Simulation summary

gas-phase reaction IrF3 → IrF2 + F | a collision-limit estimate on PBE0-D3(BJ) with Lindemann falloff (remark: not checked against measurements) | upper bound on the rate constant as log10(k/s⁻¹), 300 °C, 100 Pa N2: -14.6
one Mg atom on free-standing graphene with a trivacancy | r2SCAN+rVV10 (remark: this method missed its lab check) | binding strength at the deepest site, measured from the isolated atom (positive if bound): 3.20 eV | transition-state energy for penetration relative to the free atom: -3.01 eV | ΔE at the most stable site vs. bulk Mg: -1.38 eV | formation energy of the pass-through transition state, referenced to bulk Mg: -1.19 eV | energy change from an adatom on the pristine sheet to the most stable site: -3.06 eV | energy difference between the penetration transition state and an adatom on the pristine sheet, positive if the transition state is higher: -2.86 eV
ZnTe (#216), coherent twin boundary with (111) as the twin plane, rotation twin, 2% biaxial tensile strain in the plane | LDA on r2SCAN geometries (remark: not checked against measurements) | fault energy per unit area: 16.1 mJ/m²
a free-standing (001) film of 4 cation layers cut from tetragonal (P42/nmc) HfO2, indexed on a 3.6 × 3.6 × 5.2 Å cell, bare | r2SCAN+rVV10 (remark: not checked against measurements; it may have no barrier to the lower form; only metastable; the k-mesh can miss a band edge) | IP (average of both sides): 7.68 eV | χ (mean of both faces): 3.45 eV | calculated band gap (counting any surface states): 4.24 eV
amorphous SiO2 with a methylated surface, used as a model of SiOCH, having 2.8 Si-CH3 and 1.4 OH per square nanometer, dicarbonyl(cyclopentadienyl)(ethyl)ruthenium adsorbed, 1.45 nm² supercell, gas pressure 10 Pa | transition-state theory on HSE06-D3(BJ)//r2SCAN+rVV10 (remark: not checked against measurements; one patch of a glass that a learned potential made; the slab may have a lower form) | common logarithm of the fraction of sites occupied by the intact molecule at equilibrium at 250 °C, disregarding reactions: -7.1
wurtzite AlN co-doped with Zn (8.33% of cation sites) and Si (8.33% of cation sites), (0001) film biaxially strained by +1%, one Al40Zn4Si4N48 SQS, P reversal in 48 f.u., lowest path found, path unconstrained | DFT (r2SCAN) (remark: not checked against measurements) | switching barrier Eb: 82.3 meV per formula unit
ionizing electron–TeH(SH) collision in the gas phase that yields the TeH cation, a neutral SH fragment and 2 free electrons | ωB97M-V//ωB97X-D3(BJ) (remark: not checked against measurements) | thermodynamic threshold energy at 0 K: 11.15 eV
Me-amd adsorbed on Ni/Si-terminated NiSi(010) (axes b < a < c), Me-amd: N,N'-dimethylacetamidinate | r2SCAN+rVV10//rev-vdW-DF2 (remark: the same calculation in rev-vdW-DF2 missed its lab check) | energy of formation from CH4(g), NH3(g) and H2(g): 2.44 eV
Hf0.5Zr0.5O2:Ti (Pca2₁, Ti on 6.25% of cation sites), coherent with the (001) plane of the polar phase at -3% biaxial strain, in its own most stable orientation, one SQS supercell (Hf15Zr15Ti2O64) | HSE06 on r2SCAN+rVV10 geometries (remark: not checked against measurements) | calculated band gap (counting any defect levels): 4.74 eV
otherwise hydrogen-terminated Si(001) 2x1 surface with rebonded SB-type steps, reaction SiH2Cl2(g) → SiH2Cl* + Cl* (dissociative adsorption; SiH2Cl goes to the Ge atom and Cl to the Si atom) at two neighbouring rebonded atoms at a step's foot (bare Si and bare Ge), A = 4.73 nm² per surface cell | RPBE//r2SCAN+rVV10 (remark: r2SCAN+rVV10 missed its lab check on barriers; a barrierless path may exist) | activation barrier from the adsorbed state: 0.15 eV | transition state energy with respect to the isolated reactants: 0.15 eV | activation energy of the reverse reaction: 1.83 eV
wurtzite AlN with Be on 8.33% of the cation sites and Sn on 8.33% of the cation sites, stress-free, one quasi-random Al40Be4Sn4N48 cell | hybrid DFT (HSE06) | ε⊥^S (static, E ⊥ c): 8.51 | ε∥(0) for E ∥ c at fixed strain: 10.23
P42/nmc-phase ZrO2 whose cation sites are 6.25% Ca and whose O sites are 3.12% vacant, the vacancies compensating the dopant, coherent with the (111) plane of the polar phase at -2% biaxial strain, in its own most stable orientation, one SQS supercell (Zr30Ca2O62) | r2SCAN+rVV10 (remark: the tetragonal cell is distorted, and is tetragonal only on average) | crystallographic density: 5.899 g/cm³ | effective polar phonon frequency: 251 cm⁻¹
amorphous gallium zinc oxide with an atomic Ga:Zn ratio of 1:1, Ga atom (bonded to 4 O at 1.82 to 1.89 Å) (the highest in coupling of 3 such), melt-quench model no. 1, without defects | HSE06 on r2SCAN geometries (remark: such values missed their lab check; a learned potential made the glass) | ⁷¹Ga quadrupole coupling constant (C_Q): 12.8 MHz
amorphous InGaZnO4 of low density (5.24 g/cm³), O atom (bonded to 2 Ga and 1 Zn; 2.83 Å from the defect) at an O vacancy holding one H (charge -1; as H on metal; the missing O was bonded to 2 Ga and 1 Zn; nearest metals Ga at 1.8 Å, Ga at 1.9 Å, Zn at 2.4 Å, Zn at 3.1 Å and Zn at 3.3 Å) | DFT (r2SCAN) (remark: not checked against measurements; a learned potential made the glass; metals trap two of the electrons, and in HSE06 such forms are almost never as stable as charge +1; without the cell's charged background, about 0.2 eV higher per unit of positive charge; with the core hole its sign may differ) | initial-state O 1s core-level binding energy shift relative to the O average in the defect-free film: 0.05 eV | initial-state O 1s core-level binding energy shift relative to the same atom in the defect-free structure: 0.19 eV
R3m-phase InGaZnO4 doped on the Ga site at Si/(Si + Ga) = 11.1 at.% (1.4×10²¹ Si atoms/cm³), Ga and Zn on separate crystal planes, periodically arranged neutral dopants, cell fixed to the undoped r2SCAN one, spin-orbit interaction omitted | HSE06 on r2SCAN geometries (remark: not checked against measurements) | VBM energy of the doped crystal relative to the pristine VBM, after alignment at the host cores: -0.069 eV | VBM spectral weight: 96 % | Si contribution to the valence band maximum: 0.1 % | shift of the conduction band minimum on doping, referenced to the host atomic cores: -0.200 eV | Bloch character retained by the conduction band edge: 99 % | Si character at the bottom of the conduction band: 1.4 %
clean (0001) surface of cobalt, reacted O2 (split into 2 × O (on Co)), areal coverage of 1.19 per square nanometer | r2SCAN on r2SCAN+rVV10 geometries (remark: other products may be lower) | work function Φ of the adsorbate/substrate system: 5.33 eV